ScTaCo (No. 125)
functional: DFT-PBEsol
lowest zone-center optical phonon frequency (negative if imaginary): 51.40 1/cm

YAu2SnAl (P4/nmm)
functional: DFT-PBEsol
mean atomic volume: 20.9 Å3/atom